When tetragonal AuPt₄Ti₅ (space group P4/mmm) is calculated with PET-OMat-S (machine-learned potential), the lowest Γ-point phonon frequency excluding acoustic modes (imaginary reported as negative) is 42.22 cm⁻¹.